Calculated properties

With DD-RSH-CAM, we obtain for interstitial platinum in zinc-blende GeSi (remark: this charge state isn't settled) a d_min(Pt–Si), q = +2 of 2.37 angstrom and a d_min(Pt–Si), q = 0 of 2.38 angstrom.